{"formula": "adsorbed Al(CH₃)₂Cl on Al-terminated Al₃Ta(110) carrying 5.7 pre-adsorbed I per nm²", "case": "slab cell with a surface area of 1.4 nm²", "xc": "rev-vdW-DF2", "shortest Cl-Al distance (adsorbate Cl, surface Al) [Å]": 2.40, "longest intra-adsorbate Al-C bond length [Å]": 1.96, "aluminum–chlorine bond length in the adsorbate [Å]": 2.33}